First-principles data

[PET-MAD-S 1.6 (machine-learned potential)] Ag2CuSn (space group Pmn2_1): volume per atom = 17.3 A^3/atom
[SevenNet-l3i5 (machine-learned potential)] SnSi3O8 (space group Fmm2): volume per atom = 20.3 A^3/atom